Computed values

We ran r2SCAN on Ag2CaTe2 (10-11) (P-3m1) and found that its ionization energy is 4.78 eV.
We ran r2SCAN on Zr3Hf2N4 (P-3m1) and found that its width of the photon-energy interval showing hyperbolic behaviour is 0.00 eV, its chroma C* is 12, its CIELAB lightness is 78, its redness (a*) is 2, its CIE 1976 colour parameter b* is 11 and its minimum plasma energy over polarizations is 3.71 eV.
We ran HSE06 on SnLa2Te (C2/c) (remark: without scattering by electrons; metallic, and in good metals electrons carry most of the heat; the lattice part leaves out scattering by electrons, so may be too high) and found that its HSE06 lattice thermal conductivity in the a direction at 300 K from the phonon BTE is 13.86 W/(m K), its κ_lat along the b axis at 300 K from the phonon Boltzmann equation in HSE06 is 12.14 W/(m K), its lattice thermal cond. κ_latt ∥ c (T = 300 K, HSE06, Boltzmann eq.) is 13.94 W/(m K), its average isotopically pure lattice thermal conductivity at 300 K (BTE, HSE06) is 13.69 W/(m K) and its lattice thermal conductivity along the most conductive direction at 300 K from the Boltzmann transport equation with HSE06 is 14.03 W/(m K).
When CsErZnSe3 (Cmcm) is calculated with HSEsol, the total (electronic + ionic) dielectric constant is 10.6.
When Cu3TaSe3S (R3m) is calculated with HSE06, the theoretical min. direct gap is 3.10 eV and the theoretical band gap in the presence of spin-orbit coupling is 2.47 eV.
When rock-salt tin monoarsenide (100) (Fm-3m) is calculated with r2SCAN, the surface energy γ is 0.38 J/m2.
We ran r2SCAN+U on WO2F (C2/c) and found that its net spin moment is 0.00 μB per atom.
When Hf3YN4 (R-3m) is calculated with r2SCAN, from the Fermi surface, the mean plasma frequency is 6.91 eV.